CrSn3P4 (space group #12) by r2SCAN+rVV10 => maximum on-site magnetic moment 2.62 μB, μ_0M_s 0.00 T, Fermi-level spin polarization magnitude 0.00 %, energy gain of the FM state over the most stable alternative spin configuration -24 meV per magnetic atom
CuCoIn2Se5 (space group #1) by r2SCAN+rVV10 (remark: the magnetic order is undecided) => maximum on-site magnetic moment 2.01 μB, μ_0M_s 0.02 T, Fermi-level spin polarization magnitude 12 %, energy gain of the FM state over the most stable alternative spin configuration -3 meV per magnetic atom
Ni2ScNbO6 (space group #146) by r2SCAN+U => maximum on-site magnetic moment 1.68 μB, μ_0M_s 0.00 T, energy gain of the FM state over the most stable alternative spin configuration -14 meV per magnetic atom
Sr2MnS3 (space group #31) by DFT-r2SCAN => maximum on-site magnetic moment 4.17 μB, μ_0M_s 0.00 T, energy gain of the FM state over the most stable alternative spin configuration -141.1 meV per magnetic atom
Al2RhO5 (space group #15) by DFT-r2SCAN => maximum on-site magnetic moment 0.31 μB, μ_0M_s 0.00 T, energy gain of the FM state over the most stable alternative spin configuration -8 meV per magnetic atom
LiCo4Mn5Si10N20 (space group #82) by DFT-r2SCAN => maximum on-site magnetic moment 3.68 μB, μ_0M_s 0.34 T, Fermi-level spin polarization magnitude 100 %, energy gain of the FM state over the most stable alternative spin configuration -270 meV per magnetic atom
LaRuF7 (space group #13) by r2SCAN+rVV10 => maximum on-site magnetic moment 1.16 μB, μ_0M_s 0.00 T, energy gain of the FM state over the most stable alternative spin configuration -20 meV per magnetic atom
Ba3CS (space group #141) by DFT-r2SCAN (remark: the magnetic order is undecided) => maximum on-site magnetic moment 0.05 μB, μ_0M_s 0.01 T, Fermi-level spin polarization magnitude 19 %
barium cuprate (space group #63) by r2SCAN+U (remark: the magnetic order is undecided) => maximum on-site magnetic moment 0.62 μB, μ_0M_s 0.00 T, energy gain of the FM state over the most stable alternative spin configuration 0.0 meV per magnetic atom
CrNb12O10 (space group #107) by DFT-r2SCAN (remark: the magnetic order is undecided) => maximum on-site magnetic moment 1.43 μB, μ_0M_s 0.00 T, Fermi-level spin polarization magnitude 0.00 %
YCo3Ti2N4 (space group #38) by DFT-r2SCAN (remark: the magnetic order is undecided) => maximum on-site magnetic moment 2.35 μB, μ_0M_s 0.65 T, Fermi-level spin polarization magnitude 55 %, energy gain of the FM state over the most stable alternative spin configuration 0.0 meV per magnetic atom
Ca3RuO5 (space group #2) by DFT-r2SCAN => maximum on-site magnetic moment 1.10 μB, μ_0M_s 0.00 T
HfRuTaO7 (space group #13) by r2SCAN+rVV10 => maximum on-site magnetic moment 1.10 μB, energy gain of the FM state over the most stable alternative spin configuration -169 meV per magnetic atom
Fe24AsSe3S20 (space group #35) by DFT-r2SCAN => maximum on-site magnetic moment 2.98 μB, μ_0M_s 0.00 T, Fermi-level spin polarization magnitude 0.00 %
SrCu2F6 (space group #15) by DFT-r2SCAN => maximum on-site magnetic moment 0.74 μB, μ_0M_s 0.00 T, energy gain of the FM state over the most stable alternative spin configuration -38 meV per magnetic atom
GeRuSiO6 (space group #4) by DFT-r2SCAN => maximum on-site magnetic moment 0.98 μB, μ_0M_s 0.00 T, Fermi-level spin polarization magnitude 0.00 %
MgHfAl (space group #174) by DFT-r2SCAN (remark: the magnetic order is undecided) => maximum on-site magnetic moment 0.07 μB, μ_0M_s 0.00 T, Fermi-level spin polarization magnitude 0.00 %, energy gain of the FM state over the most stable alternative spin configuration 1 meV per magnetic atom
GaRuO4 (space group I41md) by DFT-HSE06 => maximum on-site magnetic moment 1.51 μB, μ_0M_s 0.00 T, energy gain of the FM state over the most stable alternative spin configuration -90 meV per magnetic atom
ScTi3O6 (space group #5) by r2SCAN+U => maximum on-site magnetic moment 0.65 μB, μ_0M_s 0.00 T
K3OsTa2O6(BO3)2 (space group #46) by DFT-r2SCAN => maximum on-site magnetic moment 1.21 μB, μ_0M_s 0.00 T, energy gain of the FM state over the most stable alternative spin configuration -88 meV per magnetic atom
HfTi3O5 (space group #2) by r2SCAN+U => maximum on-site magnetic moment 0.83 μB, μ_0M_s 0.00 T
La5Mo2O12 (space group #5) by r2SCAN+U => maximum on-site magnetic moment 1.04 μB, μ_0M_s 0.00 T
Cu2Be2O5 (space group Pm) by DFT-r2SCAN (remark: the magnetic order is undecided) => maximum on-site magnetic moment 0.09 μB, μ_0M_s 0.02 T, Fermi-level spin polarization magnitude 28 %, energy gain of the FM state over the most stable alternative spin configuration 1 meV per magnetic atom
Lu2NiO5 (space group #71) by r2SCAN+U (remark: the magnetic order is undecided) => maximum on-site magnetic moment 0.49 μB, μ_0M_s 0.00 T, Fermi-level spin polarization magnitude 92 %, energy gain of the FM state over the most stable alternative spin configuration 2 meV per magnetic atom
Fe11Si5 (space group #221) by DFT-r2SCAN (remark: the magnetic order is undecided) => maximum on-site magnetic moment 2.81 μB, μ_0M_s 1.09 T, Fermi-level spin polarization magnitude 39 %, energy gain of the FM state over the most stable alternative spin configuration 15 meV per magnetic atom
HfNbMn3Zn (space group #186) by DFT-r2SCAN => maximum on-site magnetic moment 3.23 μB, μ_0M_s 0.00 T, Fermi-level spin polarization magnitude 0.00 %, energy gain of the FM state over the most stable alternative spin configuration -127 meV per magnetic atom
CoAl2 (space group #14) by DFT-r2SCAN (remark: the magnetic order is undecided) => maximum on-site magnetic moment 0.30 μB, μ_0M_s 0.07 T, Fermi-level spin polarization magnitude 29 %, energy gain of the FM state over the most stable alternative spin configuration 4 meV per magnetic atom
Mg2CrBi (space group #164) by r2SCAN+rVV10 => maximum on-site magnetic moment 3.27 μB, μ_0M_s 0.00 T, Fermi-level spin polarization magnitude 0.00 %
Mg3Mn2N4 (space group #15) by DFT-r2SCAN => maximum on-site magnetic moment 2.69 μB, μ_0M_s 0.00 T, energy gain of the FM state over the most stable alternative spin configuration -333 meV per magnetic atom
ErNi2ScO5 (space group #36) by r2SCAN+U (remark: 4f moments left out) => maximum on-site magnetic moment 1.67 μB, μ_0M_s 0.00 T, energy gain of the FM state over the most stable alternative spin configuration -40.1 meV per magnetic atom
CaMn3O4 (space group #31) by DFT-r2SCAN => maximum on-site magnetic moment 3.87 μB, μ_0M_s 0.00 T, energy gain of the FM state over the most stable alternative spin configuration -159.4 meV per magnetic atom
CeFeAl3Si (space group P21/m) by DFT-r2SCAN => maximum on-site magnetic moment 1.67 μB, μ_0M_s 0.00 T, Fermi-level spin polarization magnitude 0.00 %, energy gain of the FM state over the most stable alternative spin configuration -45 meV per magnetic atom